Simulation summary

one nitrogen atom introduced into the amorphous Ta$_{75}$Si$_{25}$ structure, average over structural realizations by r2SCAN meta-GGA (remark: not checked against measurements; the glass itself settled at a site, which makes this unsure; a most stable site has a host atom moved to another place, and a lower one may have been missed; a learned potential made the glass) → quantum zero-point correction to the solution energy at the preferred site from molecular N$_2$ gas 0.02 eV, zero-point shift in the diffusion activation energy -0.03 eV